Calculated properties

1. CH3C(CH3)O adsorbed on Si-terminated C54-TiSi2(111): detailed balance with unit sticking on rev-vdW-DF2 (remark: this method missed its lab check on binding energies) base-10 logarithm of the desorption rate constant in s⁻¹ at 200 °C 7.0, base-10 logarithm of the desorption rate constant in s⁻¹ at 300 °C 9.0, base-10 logarithm of the desorption rate constant in s⁻¹ at 400 °C 10.4
2. Ge, As–Al complex (As_{Ge}–Al_{Ge}), at the measured lattice, charge 0, atom: As with 1 Al at 2.48 Å and 3 Ge at 2.48 Å, part of the defect: r2SCAN meta-GGA As Bader charge q (ground state) -0.76 e
3. clean W(110), WCl5 adsorbed on a full inhibitor layer of bis(dimethylamino)dimethylsilane (bound by SiMe2(NMe2)2 → SiC4H12N* + C2H6N*; 1.3 per nm²), less one molecule per cell,, 1.48 nm² cell, gas at 10 Pa: transition-state theory on r2SCAN+rVV10 (remark: not checked against measurements; with estimated vibrations) log₁₀ of the equilibrium fractional surface coverage of the undissociated molecule at 400 °C, reactions excluded 0.0
4. gaseous NFBr, name: bromofluoronitrogen: ωB97X-D3(BJ) ω_1 (harmonic, 3 modes in ascending order) 354 cm-1, ω_2 (harmonic, 3 modes in ascending order) 684 cm-1, ω_3 (harmonic, 3 modes in ascending order) 1033 cm-1